Calculated properties

At the HSE06 ΔSCF on r²SCAN+rVV10 geometries level, a C atom (bonded to 3 H and N; one of 6 alike) of intact adsorbed HfCp(NMe2)3 on monoclinic HfO2(001) hydroxylated to 7.6 bridged OH groups/nm² (at a coverage of 0.95/nm²) (remark: not checked against measurements; partly dissociated, with a bond stretched by over 18%; at best metastable, as a reacted form is lower) shows a C 1s core-level shift relative to C bonded to 3 H and one N in gas-phase CpHf(NMe2)3 of -0.55 eV. According to r²SCAN, vacancy-mediated migration of tungsten in Al3Nb (space group I4/mmm) (begun from W on an Al site and an Al vacancy, lowest pair configuration with W relocated to an Nb site) has a Q_B(W, TS) from Bader charge analysis of -1.57 e, a magnetic moment of W at the transition state of 0 μB, a relaxation volume at the saddle point of 0.3 Å³, a minimum W-Al distance at the transition state of 2.72 Å and a minimum W-Nb distance at the transition state of 2.75 Å. According to rev-vdW-DF2//r²SCAN+rVV10, the removal of one surface atom as GeF2(g) on H-terminated Ge(100)-(2×1), one H per dimer atom, after substituting F for 3.1 H per nm² (periodic surface cell, 1.28 nm² in area) (remark: not checked against measurements; an upper bound; its electronic state is in doubt) has an energy required for removal at the least strongly held site found, any ligands being taken from the surface of 3.02 eV. At the optB88-vdW//rev-vdW-DF2 level, the reaction Ir(cod)(Cp)* → Ir(Cp)* + cod* on Ir(211) (cod: 1,5-cyclooctadiene) (remark: this method puts whole depositions too far uphill; an adsorbate's ring lies on the surface, and has nearly left its metal) shows a surface reaction energy ΔE, each adsorbate in its own cell of -1.63 eV. At the HSE06 on r²SCAN geometries level, substitutional Nb on the Si site at the C core of the basal 90° Shockley partial dislocation in SiC (space group P63mc) (4H polytype, Burgers vector 1/3⟨1-100⟩, line along ⟨11-20⟩, glide plane (0001), core structure: glide set, with the single-period reconstruction, one defect per 12.3 Å of line) (remark: not checked against measurements) shows a most stable charge state at the dislocation core with the Fermi level at mid-gap of 0.00 e, a stable q (bulk site, E_F − E_V = E_g/2) of 1 e, a core-site defect level (+1/0) above bulk E_v of 1.55 eV, a core-site defect level (0/-1) above bulk E_v of 1.61 eV, a +1/0 charge-state transition energy in the bulk crystal, away from the dislocation, referenced to the bulk valence band edge of 2.09 eV and a 0/-1 charge-state transition energy in the bulk crystal, away from the dislocation, referenced to the bulk valence band edge of 2.82 eV. According to r²SCAN+rVV10, the reaction O-H* + TiCl4 → O-TiCl3* + HCl (first ligand exchange) on AlN(10-10), with one OH on each top Al and one H on each top N (0.93 nm² cell) (remark: not checked against measurements) has an adsorption energy E_ads of the reactant (negative = exothermic) of -1.72 eV and a ΔE from infinitely separated reactants to infinitely separated products for the best of the sites tested of -0.86 eV. At the rev-vdW-DF2 level, SiH2I2* → SiHI2* + H* on δ-Ni2Si(100) (b < a < c), Ni-terminated, 13.4 Si nm⁻² precoverage (slab area 1.05 × 10⁻¹⁴ cm² per cell) (remark: this method missed its lab check on clean surfaces' barriers; the surface itself rearranges) shows a forward activation barrier from the adsorbed reactant of 0.40 eV, a reverse reaction barrier with respect to separately adsorbed products of 1.84 eV and an E_a,app (from the gas-phase reactant) of -0.23 eV. According to RPBE//rev-vdW-DF2, N2O* dissociation into NO* + N* on the Ru(0001) surface at an acac coverage of 2.5 nm⁻² (1.59 nm² cell, acac: acetylacetonate) (remark: the top lies below the separated reactants or products) has a forward activation barrier from the adsorbed reactant of -0.09 eV, a reverse reaction barrier with respect to separately adsorbed products of 1.87 eV and an E_a,app (from the gas-phase reactant) of -0.23 eV.